When the surface reaction CH3CC_ads → CH2CC_ads + H_ads on single-crystal Ru(10-15) is calculated with harmonic transition-state theory on rev-vdW-DF2 (remark: this method missed its lab check on barriers), the log10(k1/s⁻¹), forward step, T = 200 °C is 9.5, the log10(k1/s⁻¹), forward step, T = 300 °C is 10.0, the log10(k1/s⁻¹), forward step, T = 400 °C is 10.3 and the log10(k_rev/s⁻¹) at 300 °C, per site at unit coverages is 7.5.